| formula | symmetry | case | experiment | functional | result |
|---|---|---|---|---|---|
| copper scandium oxide (Cu2ScO4) | C2/c, monoclinic | - | - | r2SCAN+U | net magnetic moment μ 0.00 μB per atom |
| Ca3N | P63/mcm | - | - | DFT (PBEsol) | net magnetic moment μ 0.00 μB per atom |
| In7GaSb8 | F-43m | (311) surface | - | r2SCAN+rVV10 | E_surf 0.64 J/m^2 |
| tin sulfide (SnS2) | Ibam, orthorhombic | - | SnS2 (P-3m1): formation enthalpy = -154 kJ/mol (298 K) | HSE06+D3 | E_f -0.35 eV per atom |